LaTh2 (I4/mmm, tetragonal) was studied in PBEsol, where its bulk resistivity at room temperature equals 31 μΩ cm.
Within r²SCAN, D022 HfAl3 is found to have a bulk resistivity at room temperature of 9 μΩ cm.